Computed values

CoNiAgAl (space group Pmm2) / MS-B86bl / mean density of states in a window of roughly ±0.2 eV centred on EF 0.570 states/eV per atom / mean magnitude of the group velocity on the Fermi surface 4.109 10⁵ m/s / spin polarization near the Fermi level -42.64 % / highest spin moment of any atom 1.688 μ_B
Ti2RhPt (space group P4/mmm) / DFT-HSE06 / calculated bandgap energy 0.00 eV
B4NP2As (space group Pm) / DFT (LDA) (remark: doubtful: it includes the strain energy of another functional's geometry) / ΔEf -0.27 eV/atom
ZrTi2Ru (space group P4mm) / DFT-HSE06 / mean density of states in a window of roughly ±0.2 eV centred on EF 0.857 states/eV per atom / mean magnitude of the group velocity on the Fermi surface 3.535 10⁵ m/s / Hill shear modulus 73.32 GPa / modulus of elasticity (Hill average) 188.7 GPa / single-crystal elastic constant C11 281.4 GPa / single-crystal elastic constant C12 87.09 GPa
Rb4IrO4 (space group C2/m) / DFT-r2SCAN (remark: doubtful) / conduction-band effective mass 4.01 m_0
In5NAs4 (space group Imm2) / AM05 / mean density of states in a window of roughly ±0.4 eV centred on EF 0.062 states/eV per atom
BaTcN3 (space group Cmcm) / DFT (LDA) / calculated bandgap energy 0.00 eV
HfZrMn4 (space group F-43m), +0.5% uniaxial strain along [110] / TM / net spin moment 0.51 μB/atom
BaCuZn3 (space group I4mm) / r2SCAN+SOC / ΔEf -0.12 eV/atom
Al3Si (space group Pm-3m) / PBEsol+D3(BJ) / V/N 15.0 Å^3/atom
NaLi2TlI4 (space group Cmmm) / DFT-r2SCAN / average distance from Li to its 6 nearest neighbors 3.251 Å
LaAuGa2 (space group R-3m), +1.5% biaxial strain in the (0001) plane / DFT-r2SCAN (remark: without LO-TO splitting) / highest optical phonon frequency at Γ 166 1/cm